Simulation summary

According to PBEsol on HSE06 geometries, a N substitutional on O (N_O) in hexagonal germanium dioxide (charge state +1, total spin 1, approximate point group C1) (remark: a lower, rearranged state exists) has a net spin on all the Ge atoms of 0.00 electrons, a net spin on all the N atoms of 1.69 electrons and a net spin on all the O atoms of 0.32 electrons.
According to DD-PBE0 on HSE06 geometries, a complex of an O self-interstitial and a Ge substitutional on Si (O_i–Ge_Si) in alpha-quartz silica (q = -1, S = 1/2, approximately C1 symmetry) has a net spin on all the Ge atoms of -0.02 electrons, a net spin on all the O atoms of 1.04 electrons and a net spin on all the Si atoms of -0.02 electrons.
At the PBEsol on HSE06 geometries level, Ge on Si's site next to interstitial N in diamond cubic Si in Fd-3m (charge 0, spin 1/2, about Cs symmetry) shows a net spin on all the Ge atoms of 0.00 electrons, a net spin on all the N atoms of 0.01 electrons and a net spin on all the Si atoms of 0.98 electrons.
At the HSE06 level, a Ge vacancy defect (Vac_Ge) in zinc blende Si0.5Ge0.5 (atomically ordered alloy, nearly C_2v-symmetric defect with q = -3 and S = 1/2) (remark: a lower, rearranged state exists; the state is in doubt) shows a net spin on all the Ge atoms of 0.38 electrons and a net spin on all the Si atoms of 0.62 electrons.